According to r2SCAN with a full core hole, an O atom (neighbours Zn at 1.93 Å (which has 4 O), Zn at 2.01 Å (5 O), Zn at 2.10 Å (4 O), In at 2.14 Å (5 O); 2.03 Å from the defect) at an O vacancy (charge +2; the missing O was bonded to 2 In and 2 Zn; nearest metals In at 2.4 Å, In at 2.4 Å, Zn at 2.5 Å, Zn at 2.5 Å and Zn at 2.8 Å) in In-Zn-O in the amorphous phase (In:Zn at. ratio 1:2) (1 eV broadening, energy scale calibrated to ZnO's measured peak) (remark: such values missed their lab check; a learned potential made the glass; includes a lasting rearrangement of the glass) has an O K-edge absorption onset at a cross section of 0.25 Mb of 531.90 eV, a centroid energy of the O K-edge absorption spectrum between 528 and 548 eV of 538.18 eV, an oxygen K-edge absorption peak energy (1st of 2 peaks) of 533.8 eV and a hν at the 2nd of 2 O K-edge absorption maxima of 536.5 eV.
According to HSE06 hybrid DFT, an O vacancy with 2 neighboring O replaced by 2 N, near the a-Al2O3/a-InGaZnO4 interface (0.6 Å into the amorphous Al2O3 from interface 1) (remark: one site in one model; involves a charge at which two N have bonded as N2 or its anion; the defect moves or rebonds away from this site) has a total spin magnetisation in charge state +5 of 1 μB and a largest local magnetic moment by Hirshfeld analysis, on N, charge state +5 of 0.42 μB.
At the RPBE//rev-vdW-DF2 level, the reaction Al(CH3CH(CH2)CH3)3I* + ZrI3* → Al(CH3CH(CH2)CH3)2I* + Zr(CH3CH(CH2)CH3)I3* on Al-terminated D023-ZrAl3(110) (remark: an adsorbate has partly split) shows an activation energy relative to the separately adsorbed reactants of 1.69 eV.
At the r2SCAN meta-GGA level, rhodium interstitial in amorphous SrTiO3 (charge 0, mean over cells' lowest sites) (remark: a learned potential made the glass) shows an atoms-in-molecules (AIM) charge on Rh of 0.07 e and a net spin moment of 1 μB.
At the binary-encounter-Bethe (BEB) theory on G0W0 levels//ωB97X-D3(BJ) level, gaseous Me2S2 (name: dimethyl disulfide) (remark: not checked against measurements) shows a Maxwellian-averaged ionization rate coefficient at an electron temperature of 2 eV of 6e-16 m³/s, a Maxwellian-averaged ionization rate coefficient at an electron temperature of 3 eV of 4.1e-15 m³/s, a Maxwellian-averaged ionization rate coefficient at an electron temperature of 5 eV of 2.4e-14 m³/s and a Maxwellian-averaged ionization rate coefficient at an electron temperature of 10 eV of 1.1e-13 m³/s.
According to r2SCAN meta-GGA, Be at an W site in a-W2C (mean over sites) (remark: a learned potential made the glass) has a m_Be of 0 μB and a NN distance around Be of 1.93 Å.
According to LAK on r2SCAN geometries, an O atom (bonded to 1 In and 3 Zn at 1.98 to 2.33 Å) in In-Zn-O in the amorphous phase (In:Zn at. ratio 1:3) (defect-free, quenched sample 5) (remark: such values missed their lab check; a learned potential made the glass) has a ¹⁷O quadrupolar coupling constant C_Q of 2.57 MHz.
According to HSE06 hybrid DFT, a regular Si-Si bond with added N near the interface of Si4O5N2 on Si(001) (0.1 Å into the amorphous Si4O5N2 from interface 2) (remark: one site in one model) has a total spin magnetisation in charge state 0 of 1 μB, a nearest-neighbor distance of the N atom, to Si, charge state 0 of 1.709 Å, an intrinsic atomic orbital charge, N atom, q = 0 of -1.12 e and a largest local magnetic moment by Hirshfeld analysis, on Si, charge state 0 of 0.39 μB.
At the r2SCAN on HSE06 geometries level, a Mo substitutional on Zr in monoclinic zirconia (charge -1, spin 3/2, about C1 symmetry, nucleus: O with 3 Zr at 2.14 to 2.25 Å and 1 Mo at 2.16 Å, 2.16 Å from the atom with the most spin) (remark: in a test radical the isotropic part was over 25% off the all-electron value) shows an isotropic ¹⁷O hyperfine constant A_iso of -1.07 MHz and an electron–nuclear dipolar coupling constant T for ¹⁷O (A∥ = A_iso + 2T) of 0.94 MHz.
According to r2SCAN molecular dynamics, one impact of a neutral 25 eV Ar atom on OH-passivated Si(111) surface with every top Si atom bonded to one OH (incident along the normal, aimed at a point 0.1 Å from the highest Si atom, on a line that passes 0.70 Å from H 2.1 Å above the top and 0.18 Å from O 1.7 Å above the top, slab at 0 K) (remark: one trajectory, not a mean) has a peak recoil kinetic energy of any single H atom in the slab of 1.58 eV.
According to r2SCAN meta-GGA, an O atom (bonded to 2 Ga and 1 Zn; to 3 Ga and 1 Zn without the defect; 2.59 Å from the defect) at an O vacancy (charge +2; the missing O was bonded to 2 Ga and 1 Zn; nearest metals Ga at 2.1 Å, Zn at 2.1 Å, Ga at 2.5 Å, Zn at 2.8 Å and Ga at 3.1 Å) in Ga-Zn-O in the amorphous phase (Ga:Zn at. ratio 2:1) (remark: not checked against measurements; a learned potential made the glass; includes a lasting rearrangement of the glass; without the cell's charged background, about 0.2 eV higher per unit of positive charge; with the core hole its sign may differ) has an O 1s binding energy shift in the initial-state approximation, relative to the O mean in the pristine film of -0.14 eV and an initial-state O 1s core-level binding energy shift relative to the same atom in the defect-free structure of -0.56 eV.
According to PBE0-D3(BJ)/SMD//B3LYP-D4 with no outer waters and a literature proton hydration energy, the aqueous equilibrium [Sc(C4H4O6)(H2O)4]⁺ ⇌ [Sc(C4H3O6)(H2O)4] + H⁺ (ligand, in any protonation state: L-tartrate) (remark: the same calculation in ωB97M-V/SMD missed its lab check; the method's mean absolute error on like measurements is 4.1 log units) has a pK_a at 25 °C of 4.5.
At the r2SCAN meta-GGA level, a Mg substitutional on Ga next to a Ca substitutional on Ga in gallium nitride (in its lowest form at each charge) (remark: not checked against measurements) shows a relaxation volume in charge state 0 of 13.5 Å³, a biaxial strain coefficient of the formation energy, (001) plane, tensile strain positive, charge state q = 0 of -296 meV/%, a strain derivative of the defect formation energy for uniaxial stress along [100] (tensile strain positive), charge state 0, minimum over defect orientations of -114 meV/% and a highest slope of formation energy vs. tensile strain among defect orientations, uniaxial stress along [100], charge 0 of -71 meV/%.
At the HSE06 hybrid DFT level, Al on Si's site next to Hf on Si's site in α-quartz SiO2 (space group P3221) (charge 0, spin 1/2, about C1 symmetry, nucleus: Hf with 4 O at 1.90 to 2.01 Å, part of the defect, 2.01 Å from the atom with the most spin) (remark: HSE06, which gave the structure, may spread the hole too far; the isotropic part lacks core polarization) shows a Hf-177 isotropic HFCC of -19.3 MHz and a dipolar ¹⁷⁷Hf hyperfine coupling constant T (A∥ = a_iso + 2T) of 5.33 MHz.
At the RPBE//rev-vdW-DF2 level, CHCCHCH2CHC adsorbed on the Pt (111) facet (remark: the same calculation in rev-vdW-DF2 missed its lab check) shows a reaction energy of formation from gaseous CH4 and gaseous H2 of 8.06 eV.
At the PBEsol ΔSCF on r2SCAN+rVV10 geometries level, a surface N atom (bonded to 2 Si, and to B of the adsorbate; 0.2 Å below the adsorbate-free surface's top heavy atom) beside reacted BF3 (split into BF2 (on N and Si) and F (on Si)) on bare β-Si3N4 (0001) surface (coverage 0.67 per nm²) (remark: its lab check passed, but had no case like this; the surface is metastable, as it has a lower form; other products may be lower) shows a N 1s binding energy (referenced to the vacuum level of the adsorbate-free surface, calibrated to one measured line) of 404.43 eV and a N 1s binding energy shift relative to the substrate peak of 1.62 eV.
According to HSE06 ΔSCF, an O atom (bonded to 2 Zr at 1.98 to 2.03 Å with an angle of 139°; 5.3 Å from the defect's centre; 5.2 Å into the amorphous ZrO2 from the other interface) at an O vacancy (charge +1; spin moment 1 μB; 1.8 Å into the amorphous ZrO2 from the interface) in a stack of amorphous Al2O3 capped with amorphous ZrO2 (remark: atoms' shifts narrowly missed their lab check; one small model of the interface; the mean of any spin-split line) has an O 1s XPS peak shift toward higher binding energy from the average position inside the amorphous ZrO2 before the defect is introduced of -0.20 eV.
At the optB86b-vdW on r2SCAN geometries level, Mg on Si's site in Pd2Si (space group P-62m) (the lowest of the inequivalent sites) (remark: not checked against measurements) shows a heat of solution of magnesium (references: bulk Mg and bulk Si) of 0.24 eV.
At the HISS level, an O vacancy with added N near the interface of SiO2 on Si0.75Ge0.25(001) strained to Si (0.3 Å into the Si0.75Ge0.25 from interface 1) (remark: one site in one model; not checked against measurements) shows a binding energy Eb referenced to an isolated N atom, positive for a bound state, with the defect charge unchanged at 0 of 5.52 eV, a nitrogen binding energy referenced to the isolated atom (Fermi energy at the center of the Si0.75Ge0.25 bandgap, positive if favorable) of 5.83 eV and an energy cost of removing the bound N as a free atom with EF at the conduction band edge of Si0.75Ge0.25 of 6.42 eV.
According to DFT (PBEsol), C transport along the coincidence interface of Cu(111) with SiO2(0001) (α-quartz, O-terminated) (matched at 4:1 surface cells, rotated by 0°, SiO2 strained by 2.8% and 2.8%) (remark: the same calculation in r2SCAN missed its lab check; an idealized interface) has a solute segregation energy from the preferred site in bulk copper (negative for binding) of -0.95 eV.
According to HSE06 on r2SCAN geometries, a Ga atom (bonded to 4 O; 3.38 Å from the defect) at interstitial H (charge +1; as a hydroxyl; nearest metals Ga at 2.5 Å, In at 2.6 Å, Ga at 2.7 Å, In at 2.9 Å and Ga at 2.9 Å) in amorphous indium gallium zinc oxide with an atomic ratio of In:Ga:Zn = 2:3:1 (remark: such values missed their lab check; a learned potential made the glass; the sign means little, as η is near 1) has a ⁷¹Ga quadrupolar coupling constant C_Q of 13.0 MHz.
According to r2SCAN-D4/SMD//B3LYP-D4, the aqueous cleavage of the Si-H bond of Si(OH)-H on an edge of a ten-atom cage cut from silicon and capped with H, as on a (100) face (a cluster model of silicon) by water (helped by NH3) (3 further explicit waters, etchant at 1 mol/L, associative path) (remark: this method missed its lab check; the change with temperature is unreliable; rough, as its top isn't a saddle) has a base-10 logarithm of the per-bond Eyring rate in s⁻¹ at 80 °C and an etchant concentration of 1 mol L⁻¹ of 1.0.
According to optB88-vdW on rev-vdW-DF2 geometries, an ordered monolayer of the thiol C6H6S (R-SH → RS* + ½ H2, R = phenyl) on bare θ-TaN(0001), ending in Ta (3.36 molecules per nm², 1 per cell) (remark: this kind of calculation missed its lab check; such changes were mostly too negative; noisy by about 0.05 eV; a ring has leant over, and binds through its carbons) has an overlayer-induced change in work function ΔW of -1.80 eV.
According to RPBE, a single cobalt adatom on Ru(0001) whose surface layer is a quarter Sb (remark: the same calculation in r2SCAN+rVV10 missed its lab check on metal adatoms; the added element's arrangement is assumed) has an adsorption energy referenced to the isolated gas-phase atom (negative if bound) of -3.057 eV.
At the ωB97M-V/C-PCM//B3LYP-D4 level, Sn–O bond scission in Sn(OH)3-OSn(OH)3, a molecular model of SnO2, via acidic hydrolysis with H3O⁺ in water (2 further explicit waters, etchant at 1 mol/L, hydrolysis) (remark: this method missed its lab check; rough, as its top isn't a saddle; the metal has fewer neighbors than in many solids, so may react far more easily than its film; the metal may hold too few waters; ωB97M-V's barriers on metals are below measured ones; forms with a further bridge, which can be much lower, were left out) shows an overall free-energy barrier ΔG‡ (25 °C, largest climb from the reactants or any earlier minimum) of 62.5 kJ mol⁻¹ and a base-10 logarithm of the per-bond Eyring rate in s⁻¹ at 25 °C and an etchant concentration of 1 mol L⁻¹ of 1.9.
According to HISS, Cl-doped amorphous Ga-Zn-O (one Cl_O, Ga:Zn = 1:1) (mean over sites) (remark: a learned potential made the glass; not checked against measurements; a lower hop is often missed; one hop doesn't show how mobile it is) has a minimum migration barrier for a single Cl hop in the +1 charge state of 1.74 eV.
At the r2SCAN meta-GGA level, Ge diffusion by exchange with a vacancy in cubic rhodium aluminide (space group Pm-3m, cubic) (on Al's site, paired with a vacancy of Al) (remark: not checked against measurements; an upper bound; activation energies built on it missed their lab check) shows a barrier to long-range 3D migration of 2.33 eV and a highest transition-state energy among the impurity hops, referenced to the ground-state impurity–vacancy complex of 1.73 eV.
According to LAK with a full core hole on r2SCAN geometries, an O atom (of a hydroxyl; neighbours Ga at 1.96 Å (which has 5 O), Ga at 2.28 Å (5 O), In at 2.28 Å (6 O); H at 0.990 Å; 0.99 Å from the defect) at interstitial H (charge +1; as a hydroxyl; nearest metals Ga at 2.4 Å, In at 2.6 Å, Ga at 2.7 Å, In at 2.7 Å and Ga at 2.8 Å) in In-Ga-O in the amorphous phase (In:Ga at. ratio 2:1) (1 eV broadening, energy scale calibrated to ZnO's measured peak) (remark: such values missed their lab check; a learned potential made the glass) has an O K-edge absorption onset at a cross section of 0.25 Mb of 534.23 eV, a centroid energy of the O K-edge absorption spectrum between 528 and 548 eV of 539.39 eV, an oxygen K-edge absorption peak energy (1st of 2 peaks) of 535.9 eV and a hν at the 2nd of 2 O K-edge absorption maxima of 537.4 eV.
At the LDA on r2SCAN+rVV10 geometries level, aluminum substituted on the hafnium site at the 180° domain wall on (010) in ferroelectric Pca2_1 HfO2 (with the tetragonal pattern kept and the polar layers in register, at -1% biaxial strain across the polar axis, charge -1, defect at (0, 0, 0) of the non-polar parent's cell, one defect per 53 Å² of wall, wall moving with oxygen staying in its cation tetrahedron) (remark: not checked against measurements; the wall slides freely from some places; uncorrected for its images' field, which can attract the wall) shows an overall barrier to wall passage through the defect, lower-barrier direction of 0.439 eV and an overall energy barrier for the domain wall to pass the defect, harder direction of 0.439 eV.
At the r2SCAN on r2SCAN+rVV10 geometries level, a Si atom (in C2H6ClSi; bonded to 2 C and Cl, and to O of the surface) of reacted SiMe2Cl2 (split into C2H6ClSi (on Ir and O) and Cl (on Ir)) on Ir(111) slab with a p(2×2) array of O adatoms in threefold fcc positions (¼ monolayer) (coverage 0.98 per nm²) (remark: other products may be lower) shows a Bader charge on Si in the ground state of 2.89 e, a q_Bader(Si) with the core hole (hole charge included) of 2.34 e and a gain in QTAIM electron population of the adsorbate due to the core hole (exaggerates the charge transfer) of 0.60.
At the HISS level, near-interfacial O_i defect in an a-HfO2/a-InGa3Zn2O8 stack (1.1 Å into the amorphous InGa3Zn2O8 from interface 1, bonded to 1 Hf + 1 O at charge +2, bonded to 1 Ga + 1 Hf + 1 In at charge -2, Fermi level at the VBM of amorphous InGa3Zn2O8, against O2 molecules) (remark: one site in one model; includes a wider rearrangement of the stack; not converged with the cell's size; not checked against measurements) shows a formation energy for a defect charge of -1 of 3.53 eV and a formation energy for a defect charge of -2 of 5.18 eV.
At the RPBE ΔSCF on r2SCAN+rVV10 geometries level, a C atom (bonded to 2 C and S, and to Co of the surface) of intact adsorbed PhSH on clean (0001) surface of cobalt (coverage 1.19 per nm²) (remark: its lab check passed, but had no case like this; at best metastable, as a reacted form is lower) shows an EB(C 1s) (EF = 0, calibrated to one experimental line) of 284.83 eV.